Computed values

Ba₂Pd₆Si in R-3m, (10-11) face
functional: RPBE
ΔE_ads of undissociated CO₂ at the RPBE level: -0.43 eV